Calculated properties

Crystal & Symmetry & Case & Method & Remark & Result \\
\hline
Co2Sn3Pb & Fmm2 & - & DFT (PBEsol) & - & electronic density of states near the Fermi level (within about 0.2 eV) 0.548 states/eV per atom \\
HfTaSi$_{2}$ & P4/mmm & on the lattice of HfTaAl2 & DFT-LDA & - & electronic density of states near the Fermi level (within about 0.2 eV) 0.647 states/eV per atom \\
WTe$_{2}$ & C2/m & - & r²SCAN+rVV10 & - & electronic density of states near the Fermi level (within about 0.2 eV) 0.177 states/eV per atom; ΔE relative to R3m -34.20 meV atom⁻¹ \\
BaLaN4 & C2 & - & SCAN+rVV10 & - & electronic density of states near the Fermi level (within about 0.2 eV) 0.532 states/eV per atom \\
ZrS & P4/nmm & -1% biaxial strain in the (001) plane & HSE03 & - & electronic density of states near the Fermi level (within about 0.2 eV) 0.591 states/eV per atom; Fermi-surface average of v$_{F}$ 4.618 10⁵ m/s; energy relative to the unstrained structure 2.355 meV atom⁻¹; average in-plane normal stress (+ tensile, − compressive) -2.520 GPa \\
Li$_{2}$Hg$_{2}$PSb & R3m & - & r2SCAN meta-GGA & - & electronic density of states near the Fermi level (within about 0.2 eV) 0.065 states/eV per atom \\
CaTi$_{2}$Pt$_{2}$ & I4/mmm & - & r²SCAN+SOC & - & electronic density of states near the Fermi level (within about 0.2 eV) 0.589 states/eV per atom \\
Nb$_{3}$TiC$_{2}$N$_{2}$ & Pmm2 & on the lattice of Nb3VC2N2 & mBEEF & - & electronic density of states near the Fermi level (within about 0.2 eV) 0.347 states/eV per atom \\
In$_{3}$Ga$_{2}$Bi$_{5}$ & R3m & - & MVS & - & electronic density of states near the Fermi level (within about 0.2 eV) 0.031 states/eV per atom \\
PtIn$_{2}$ & Fm-3m & +1.5% shear strain between [110] and [001] & DFT-LDA & - & electronic density of states near the Fermi level (within about 0.2 eV) 0.371 states/eV per atom; Fermi-surface average of v$_{F}$ 11.54 10⁵ m/s; energy relative to the unstrained structure 0.463 meV atom⁻¹; σ$_{shear}$ 0.469 GPa \\
YTi$_{2}$Rh$_{3}$ & P4/mmm & - & DFT-LDA & - & electronic density of states near the Fermi level (within about 0.2 eV) 0.791 states/eV per atom \\
ZrMoN & P4/nmm & +1% uniaxial strain along [110], other dimensions held & TM & - & electronic density of states near the Fermi level (within about 0.2 eV) 0.428 states/eV per atom \\
SrPt$_{2}$B$_{2}$C & I4/mmm & - & r2SCAN meta-GGA & - & electronic density of states near the Fermi level (within about 0.2 eV) 0.134 states/eV per atom; Drude ħω_p (rms average over x, y and z) 3.706 eV; ω$_{p}$ (basal plane) 3.530 eV; c-axis unscreened plasma energy 4.034 eV; ρ$_{0λ}$ averaged over transport directions 27.22 10⁻¹⁶ Ω m²; basal-plane resistivity scaling figure of merit (ρ$_{0λ}$) 29.95 10⁻¹⁶ Ω m² \\
TaVW$_{2}$ & P2/m & on the lattice of TaNbW2 & r2SCAN meta-GGA & - & electronic density of states near the Fermi level (within about 0.2 eV) 0.987 states/eV per atom; Fermi-surface average of v$_{F}$ 4.177 10⁵ m/s; Drude ħω_p (rms average over x, y and z) 6.560 eV; ρ$_{0λ}$ averaged over transport directions 6.773 10⁻¹⁶ Ω m² \\
Nb$_{3}$IrRu$_{2}$ & P4/mmm & - & DFT-LDA & - & electronic density of states near the Fermi level (within about 0.2 eV) 0.896 states/eV per atom \\
MnFe$_{5}$ & F-43m & at 5 GPa & HSE06 hybrid DFT & doubtful: the run may have ended in a false, metastable or unconverged electronic or spin state & electronic density of states near the Fermi level (within about 0.2 eV) 0.775 states/eV per atom; electron spin polarization in an energy window around E$_{F}$ -74.10 % \\